First-principles data

ZrPdAg (P63/mmc), (11-20) surface, 9.4 Å film by rev-vdW-DF2 -> work function 4.28 eV
(100)-oriented orthorhombic AlScGe surface (Cmcm, orthorhombic), t_film = 9.8 Å by DFT (LDA) (remark: doubtful: it includes the strain energy of another functional's geometry) -> surface energy 1.49 J/m²
2H-WTe₂ (P6₃/mmc, hexagonal), platinum substitutional on tungsten (Pt_W), 1/8 substitution by DFT-r2SCAN (remark: doubtful: it includes the strain energy of another functional's geometry) -> substitution energy 1.16 eV
orthorhombic PdNi₂V₄ (Cmmm, orthorhombic) by mBEEF (remark: doubtful: it includes the strain energy of another functional's geometry) -> formation energy -0.15 eV per atom
trigonal InPdLa (P31m, trigonal), neutral lanthanum-site vacancy (V_La), periodic cell with 27 atoms by DFT-r2SCAN -> mean outward shift of the defect site's first shell of neighbours -0.027 Å, largest shift of a host atom 0.237 Å
monoclinic Ni₃TiSi₄ (Pm, monoclinic) by DFT-PBEsol -> density of states within about 0.4 eV of the Fermi level 0.536 states/eV per atom
cubic Rh₃V (Pm3̄m, cubic), cobalt substitutional on vanadium (Co_V), 1/8 substitution by DFT-HSE06 -> density of states within about 0.4 eV of the Fermi level 0.490 states/eV per atom, spin polarisation near the Fermi level -1.77 %, net spin moment of the cell 4.327 μB, largest spin moment on one atom 2.479 μB
triclinic In₄Cu₄TeSe₃S₄ (P1, triclinic) by PET-OMat-S+D3(BJ) (machine-learned potential) -> shear modulus (Hill average) 21.04 GPa, Young's modulus (Hill average) 56.58 GPa, highest zone-centre vibration of the computed cell 321.9 cm⁻¹, energy of mixing from CuInSeS and CuInTeS in the P1 structure 9.196 meV/atom, Poisson's ratio (Hill average) 0.345, longitudinal speed of sound in a polycrystal 4.046 km/s
trigonal Na₃Ba₃PBi₂ (P31m, trigonal), neutral sodium on the barium site (Na_Ba), 27-atom supercell, elemental reference states by DFT-HSE06 (remark: doubtful: it includes the strain energy of another functional's geometry) -> formation energy 2.16 eV
(100)-oriented tetragonal InNi₂U₂ surface (P4/mbm, tetragonal), t_film = 7.4 Å by BEEF-vdW -> net magnetic moment 0.91 μB per atom
trigonal Ti₃Hf₃C₂N₄ (P3m1, trigonal), molybdenum substitutional on hafnium (Mo_Hf) (site 2 of 3), 1/12 substitution by TM (remark: doubtful: it includes the strain energy of another functional's geometry) -> substitution energy 2.67 eV
(100)-oriented orthorhombic Ga₅Co₂Sr surface (Immm, orthorhombic), t_film = 7.9 Å by DFT-r2SCAN -> mean distance to the nearest neighbour 2.443 Å, distance between the film's outermost nuclei 6.255 Å, shortest distance between two atoms 2.252 Å
InGa2Sb3 (Cmc21) by HISS+SOC -> calculated smallest direct gap 0.497 eV
(112̄0)-oriented trigonal LuLiTe₂ surface (P3̄m1, trigonal), t_film = 8.4 Å by DFT (LDA) -> electron affinity 3.89 eV
Cu2ZnSnS4 (I-42m), Hf substituting for Sn, 1 in 4 by DFT-PBEsol -> substitution energy -2.48 eV
monoclinic LaSe₂ (P2₁/c, monoclinic), bismuth substitutional on selenium (Bi_Se) (next to 1 Se), 1/16 substitution by DFT-HSE06 -> calculated gap between filled and empty levels 0.000 eV